DFT results

crystal; space group; system; method; remark; result
NdHI₂; P6₃/mmc, no. 194; [11-20]–[0001] shear strain: +2.25%; rVV10; -; average nearest-neighbor distance ⟨d_NN⟩ 2.817 angstrom
KPdO₆Br; P312, no. 149; -; DFT-r2SCAN; doubtful; electron band mass 2.30 mₑ
ScMg₃; P6₃/mmc, no. 194; -; r2SCAN+rVV10; -; density of electronic states g(E) within roughly 0.2 eV on either side of the Fermi level 0.862 states/eV per atom
HfTi₂Ru₃Al₆; Imm2, no. 44; -; DFT (LDA); -; volume per atom 14.3 Å³ per atom
Zn₂Sn₂AsBiSb₂; C2, no. 5; -; DFT-PBEsol; -; formation energy per atom -0.01 eV/atom
KBSiS₄; I-4, no. 82; -; SevenNet-l3i5 (machine-learned potential); without LO-TO splitting; maximum zone-center phonon frequency (no LO-TO splitting) 573 cm^-1
ordered Be₂Zr₀.₅Ti₀.₅; Immm, no. 71; -0.5% biaxial strain parallel to (001); SOGGA; -; "density of electronic states g(E) within roughly 0.2 eV on either side of the Fermi level 0.537 states/eV per atom; strain-induced change in total energy 0.551 meV atom⁻¹; mean in-plane normal stress in the tension-positive convention -1.437 GPa"
K2NiF4-type Ca₂SiO₄; I4/mmm, no. 139; -1% biaxial strain parallel to (100); DFT-r2SCAN; without LO-TO splitting; maximum zone-center phonon frequency (no LO-TO splitting) 780 cm^-1